DFT results

When CsSnH in P21/m is calculated with PBEsol, the ⟨d_NN⟩ (Cs site, 3-fold coordination) is 2.947 Å.